Calculated properties

Q: What does SOGGA11 give for MgIn₂AlSn₂ in Ibam (remark: doubtful: it includes the strain energy of another functional's geometry)?
A: The E_form is -0.10 eV/atom.